compound & space group & system & functional & theoretical min. direct gap [eV] \\
\hline
LuNbO₄ & P2/c & using the BiNbO₄ cell parameters & DFT-LDA & 3.588 \\